{"compound": "interstitial H near the interface of nitrided SiO2 on 4H-SiC(11-20)", "system": "3.8 Å into the 4H-SiC from interface 2, bonded to 1 C + 1 Si at charge +1, bonded to 3 Si at charge -1", "method": "HSE06", "remark": "one site in one model; a metastable level; this method missed its lab check", "0/-1 trap level above the valence band edge of amorphous SiO2 [eV]": 3.76, "EC − Et (0/-1, a-SiO2) [eV]": 3.71}